First-principles data

## ThSrF6 (Fm-3m, #225)
DFT-r2SCAN results
volume: 25 Å³ per atom